Simulation summary

Crystal & Case & Theory & Remark & Minimum segregation energy over all sites, relative to a substitutional site in bulk CuAl$_{2}$ (negative if bound) [eV] \\
\hline
phosphorus substituted for copper at the (112)[1-10] symmetrical tilt grain boundary in theta-CuAl$_{2}$ & areal solute density 1/0.83 nm⁻² & RPBE & not checked against measurements & -0.11 \\